We ran r2SCAN+rVV10 on adsorbed FNO on alpha-cristobalite SiO2(101), 4.9 single SiOH/nm² (coverage 0.61 per nm², intact) (remark: this method missed its lab check) and found that its ΔE_ads (negative means binding) is -0.54 eV.

When HfI4 adsorbed on a full inhibitor layer of acetic acid (bound by AcOH + OH* → C2H3O2* + H2O; 6.7 per nm²), less one molecule per cell, on amorphous HfO2 with 6.7×10¹⁴ OH/cm² (1.19 nm² cell, gas at 10 Pa) is calculated with transition-state theory on ωB97M-V//r2SCAN+rVV10 (remark: not checked against measurements; one patch of a glass that a learned potential made; with estimated vibrations), the base-10 logarithm of the equilibrium fractional coverage of the intact adsorbate at 250 °C, without reactions is 0.0.

When the reaction Hf* + THF(g) → Hf(THF)* at a top Hf atom (originally bonded to 6 F) on HfF4(100) (1.52 nm² cell) is calculated with HSE06-D3(BJ)//r2SCAN+rVV10 (remark: not checked against measurements), the reaction energy of ligand uptake is -1.60 eV.

When an O atom (bonded to 2 In and 1 Zn at 1.88 to 2.07 Å) in amorphous InGaZnO4 cooled from the melt at 270 K/ps (defect-free, quenched sample 8) is calculated with r²SCAN (remark: such values missed their lab check; a learned potential made the glass), the NQCC C_Q for ¹⁷O is 5.05 MHz and the EFG asymmetry parameter η is 0.61.

We ran r2SCAN+rVV10 on rescaled PBEsol geometries on the (2 2 -1) free surface of NiAl (nickel monoaluminide) (space group #221) (unreconstructed, vicinal to (110), second lowest-energy edge termination in PBEsol at midway chemical potentials, whose least coordinated atom is Ni with 7 neighbours, with 0.5 fewer Al atoms per period than the crystal and its terraces would have) (remark: not checked against measurements) and found that its specific surface energy (chemical potentials midway between the pure elements' limits) is 2.56 J/m².

We ran rev-vdW-DF2 on the reaction HF* → F* + H* on Si-terminated C54-TiSi2(111) (remark: this method missed its lab check) and found that its barrier height from the adsorbed reactant to the transition state is 0.28 eV and its ETS relative to the gas-phase reactant is 0.07 eV.

We ran one-shot HSE06 on r2SCAN+rVV10 orbitals and geometries on a free-standing wurtzite (P6_3mc) ZnO(11-20) slab with 10 cation layers (at -2% biaxial strain, bare) (remark: not checked against measurements) and found that its specific surface energy (mean of both faces, relative to the equally strained crystal) is 1.10 J/m², its energy relative to the bulk wurtzite (P63mc) phase without strain is 209.4 meV per cation and its energy of the equally strained crystal that it was cut from relative to the bulk wurtzite (P63mc) phase without strain is 17.0 meV per cation.

We ran transition-state theory on ωB97M-V//PBE0-D3(BJ) on the gas-phase reaction Ta(OMe)5 + H2O → Ta(OH)(OMe)4 + MeOH (remark: not checked against measurements; the saddle lies below the separated products; the reactants first form a complex; the barrier from the reactants' complex may be much higher) and found that its log10 of the pseudo-first-order rate constant in s⁻¹ at 100 Pa of co-reactant and 200 °C is 3.5, its log10 of the pseudo-first-order rate constant in s⁻¹ at 100 Pa of co-reactant and 300 °C is 3.2 and its log10 of the pseudo-first-order rate constant in s⁻¹ at 100 Pa of co-reactant and 400 °C is 3.0.

When an extra Rh atom in hydrogenated amorphous silicon nitride (SiN:H) with 20% H (charge 0, mean over cells' lowest sites) is calculated with r²SCAN (remark: this method missed its lab check; the glass is a bond-switching model; the guest binds to a flaw of the glass in some cells), the first-neighbour distance of the Rh atom is 1.78 Å.

When polar orthorhombic (Pca21) ZrO2 ((001) film at -3% biaxial strain, single domain, axis 1 the long one and 3 along the polarization as counted from fluorite) is calculated with PBEsol (remark: not checked against measurements; functionals disagree widely), the effective piezoelectric coefficient d33,f of a clamped film along the film normal is -1.28 pm/V.

We ran ωB97M-V//ωB97X-D3(BJ) on the gas-phase dissociation TiCl2(OEt)⁻ → TiCl2 + OEt⁻ (remark: not checked against measurements) and found that its dissociation energy (T = 0 K) is 4.24 eV.

When a defect pair of As at a substitutional site and Zn at a substitutional site (AsSi–ZnSi) in Si (silicon) (charge +1, spin 1, about C3v symmetry, nucleus: Si with 4 Si at 2.36 to 2.37 Å, 5.94 Å from the atom with the most spin, mean of 6 alike) is calculated with HSE06 (remark: the ground state is unsure; probably depends on the cell's size; the isotropic part lacks core polarization), the smallest-magnitude principal value of the ²⁹Si hyperfine tensor is -1.44 MHz, the ²⁹Si A-tensor principal component of second-largest magnitude is -1.62 MHz and the ²⁹Si principal hyperfine coupling constant of largest magnitude is -8.69 MHz.

When AlH2F adsorbed on W(110) is calculated with rev-vdW-DF2 (remark: this method missed its lab check; some starts fell apart, so it may be short-lived), the binding energy to the surface (negative if bound) is -3.29 eV and the energy of formation from Al(s), HF(g) and H2(g) is -3.73 eV.

When Ir(C2H4)2Cp adsorbed on Ir(211) is calculated with rev-vdW-DF2 (remark: some starts fell apart, so it may be short-lived), the shortest bond from adsorbate Ir to surface Ir is 2.60 Å, the shortest adsorbate-to-substrate C–Ir bond distance is 2.12 Å, the max. Ir-C bond length (adsorbate) is 2.24 Å, the longest C-C bond length in the adsorbate is 1.52 Å and the C–H bond length in the adsorbate is 1.16 Å.

When interstitial hydrogen in amorphous indium gallium zinc oxide (In:Ga:Zn = 1:2:1) (mean over sites) is calculated with HISS (remark: a learned potential made the glass; not checked against measurements; in r2SCAN it would probably ionise first at some sites), the minimum one-step diffusion barrier for H hopping between metal neighbors in the -1 charge state is 0.95 eV.

When the reaction Hf(NMe2)4 → C8H23HfN4* + H* (by C-H scission; Hf(NMe2)4 = tetrakis(dimethylamido)hafnium) at a full inhibitor layer of ethanol (bound by EtOH → C2H5O* + ½ H2; 4.2 per nm²) on bare Pt(111) surface (1.67 nm² cell, gas at 10 Pa) is calculated with transition-state theory on rev-vdW-DF2//r2SCAN+rVV10 (remark: not checked against measurements; assumes that the H is carried off; from a constrained structure, not a true saddle; the reference layer relaxed to a lower form; with estimated vibrations), the base-10 logarithm of the per-site net rate in s⁻¹ at 150 °C, assuming no competing reactions is 0.6, the base-10 logarithm of the per-site net rate in s⁻¹ at 250 °C, assuming no competing reactions is -0.7 and the base-10 logarithm of the per-site net rate in s⁻¹ at 350 °C, assuming no competing reactions is -1.5.